Calculated properties

r²SCAN+rVV10 predicts that Ba<sub>2</sub>RuPtP [#129] has a nearest-neighbour Ru–P distance of 2.37 Å and a nearest-neighbour Ba–Pt distance of 3.01 Å.

r²SCAN+rVV10 predicts that Cs<sub>2</sub>CeAc<sub>2</sub>S<sub>6</sub> [#12] has a nearest-neighbour Ce–S distance of 2.74 Å, a nearest-neighbour Ac–S distance of 2.97 Å and a nearest-neighbour Cs–S distance of 3.53 Å.

r2SCAN meta-GGA predicts that CaLa<sub>2</sub>NbO<sub>6</sub> [#148] has a nearest-neighbour Nb–O distance of 2.05 Å, a nearest-neighbour Ca–O distance of 2.30 Å and a nearest-neighbour La–O distance of 2.37 Å.

r2SCAN meta-GGA gives Y<sub>6</sub>Zn<sub>2</sub>Bi [#71] a nearest-neighbour Zn–Zn distance of 2.56 Å, a nearest-neighbour Y–Zn distance of 2.88 Å and a nearest-neighbour Y–Bi distance of 3.17 Å.

r2SCAN meta-GGA predicts that AgMgSn<sub>2</sub>Se<sub>4</sub> [#10] has a nearest-neighbour Mg–Se distance of 2.75 Å, a nearest-neighbour Ag–Se distance of 2.85 Å and a nearest-neighbour Sn–Se distance of 2.88 Å.

r²SCAN+rVV10 gives Cs3Sr2Br7 [I4/mmm] a nearest-neighbour Sr–Br distance of 2.95 Å and a nearest-neighbour Cs–Br distance of 3.51 Å.

r²SCAN+rVV10 gives RbTmMgTe<sub>3</sub> [#63] a nearest-neighbour Mg–Te distance of 2.74 Å, a nearest-neighbour Tm–Te distance of 3.07 Å and a nearest-neighbour Rb–Te distance of 3.65 Å.

r2SCAN meta-GGA predicts that CaPd<sub>3</sub>Al [#8] has a nearest-neighbour Pd–Al distance of 2.43 Å and a nearest-neighbour Ca–Pd distance of 2.84 Å.

r²SCAN+rVV10 gives Ba3Sn2Sb2 [C2/m] a nearest-neighbour Sn–Sb distance of 2.84 Å and a nearest-neighbour Ba–Sn distance of 3.40 Å.

r2SCAN meta-GGA gives SrPd<sub>2</sub>B<sub>2</sub>C [#139] a nearest-neighbour B–C distance of 1.46 Å, a nearest-neighbour Pd–B distance of 2.27 Å and a nearest-neighbour Sr–C distance of 2.79 Å.

r2SCAN meta-GGA predicts that Sc2Pt2Ga [Immm] has a nearest-neighbour Pt–Ga distance of 2.57 Å and a nearest-neighbour Sc–Pt distance of 2.76 Å.

r2SCAN meta-GGA predicts that Cu<sub>4</sub>Ag<sub>3</sub> [#12] has a nearest-neighbour Cu–Cu distance of 2.46 Å and a nearest-neighbour Cu–Ag distance of 2.69 Å.

r²SCAN+U+rVV10 gives RbKCoBr<sub>4</sub> [#11] a nearest-neighbour Co–Br distance of 2.41 Å, a nearest-neighbour K–Br distance of 3.27 Å and a nearest-neighbour Rb–Br distance of 3.40 Å.

r2SCAN meta-GGA gives Ca3Ni2Sn7 [Cmmm] a nearest-neighbour Ni–Sn distance of 2.47 Å and a nearest-neighbour Ca–Sn distance of 3.24 Å.

r²SCAN+rVV10 predicts that Na<sub>2</sub>TlNpBr<sub>8</sub> [#10] has a nearest-neighbour Np–Br distance of 2.74 Å, a nearest-neighbour Tl–Br distance of 2.83 Å and a nearest-neighbour Na–Br distance of 2.87 Å.

r2SCAN meta-GGA predicts that HfMn<sub>2</sub>Ga<sub>5</sub> [#139] has a nearest-neighbour Mn–Ga distance of 2.58 Å and a nearest-neighbour Hf–Ga distance of 2.79 Å.

r2SCAN meta-GGA gives Pt<sub>2</sub>HfSn [#63] a nearest-neighbour Pt–Sn distance of 2.79 Å and a nearest-neighbour Pt–Hf distance of 2.81 Å.

r²SCAN+rVV10 gives K<sub>4</sub>YNp<sub>3</sub>Se<sub>8</sub> [#166] a nearest-neighbour Y–Se distance of 2.90 Å, a nearest-neighbour Np–Se distance of 2.95 Å and a nearest-neighbour K–Se distance of 3.28 Å.

r2SCAN meta-GGA predicts that LiHfSbS<sub>4</sub> [#74] has a nearest-neighbour Li–S distance of 2.46 Å, a nearest-neighbour Hf–S distance of 2.53 Å and a nearest-neighbour Sb–S distance of 2.71 Å.

r2SCAN meta-GGA predicts that ZrTiRh [P4/nmm] has a nearest-neighbour Ti–Rh distance of 2.68 Å and a nearest-neighbour Zr–Rh distance of 2.86 Å.

r2SCAN meta-GGA gives Cu5Ge4 [C2] a nearest-neighbour Cu–Cu distance of 2.41 Å and a nearest-neighbour Cu–Ge distance of 2.42 Å.

r2SCAN meta-GGA predicts that NiPd<sub>3</sub>As<sub>2</sub> [#72] has a nearest-neighbour Ni–As distance of 2.37 Å and a nearest-neighbour Pd–As distance of 2.43 Å.

r2SCAN meta-GGA gives MgRu2Ga2 [P4/mbm] a nearest-neighbour Ru–Ga distance of 2.52 Å and a nearest-neighbour Mg–Ga distance of 2.69 Å.

r2SCAN meta-GGA predicts that ScHf<sub>2</sub>Co [#62] has a nearest-neighbour Hf–Co distance of 2.50 Å and a nearest-neighbour Sc–Co distance of 2.52 Å.